{"compound": "SiO2(101) (α-cristobalite, 4.9 single silanols/nm²)", "system": "reaction O-SiMe(NMe2)2* + H2O → O-SiMe(NMe2)(OH)* + HNMe2 (co-reactant's ligand exchange; following O-H* + SiMe(NMe2)3 → O-SiMe(NMe2)2* + HNMe2; the grafted Si is bonded to one O of the surface), 1.63 nm² supercell", "method": "HSE06-D3(BJ)//r2SCAN+rVV10 with a CCSD(T) cluster correction", "remark": "r2SCAN+rVV10 missed its lab check on barriers; a higher saddle may lie on the way", "energy barrier relative to the adsorbed reactants [eV]": 0.99, "relative energy of the TS (separated reactants = 0) [eV]": 0.27, "reverse barrier from an intermediate [eV]": 0.09}
{"compound": "clean Ge(111)-2×2 with adatoms", "system": "reaction AsCl3(g) → AsCl2* + Cl* (dissociative adsorption; AsCl2 goes to the Ge rest atom and Cl to the Ge adatom) at an adatom and the nearest rest atom (bare Ge and bare Ge), 1.66 nm² cell", "method": "r2SCAN+rVV10", "remark": "this method missed its lab check on barriers; no saddle was found; the barrier from the intact adsorbed state is unknown", "E_a (relative to the path's starting point) [eV]": 0.00}
{"compound": "β-Si3N4(0001) with 6.0 NH2 and 6.0 NH per nm²", "system": "reaction N-H* + TiF4 → N-TiF3* + HF (first ligand exchange), 1.50 nm² cell", "method": "HSE06-D3(BJ)//r2SCAN+rVV10 with a CCSD(T) cluster correction", "remark": "r2SCAN+rVV10 missed its lab check on barriers", "energy barrier relative to the adsorbed reactants [eV]": 1.43, "relative energy of the TS (separated reactants = 0) [eV]": 0.10, "activation barrier for the reverse reaction, starting from the adsorbed products [eV]": 0.01, "overall activation energy (maximum energy increase from any state to any later state, including desorption) [eV]": 1.48}